Computed values

Formula	Space group	Theory	Surface energy [J/m²]
PRhS(10$\bar{1}$1) slab	R3	r²SCAN+rVV10	1.4
Li$_2$Na$_2$Zn$_{15}$(12$\bar{3}$2) slab	R$\bar{3}$m	r2SCAN	0.9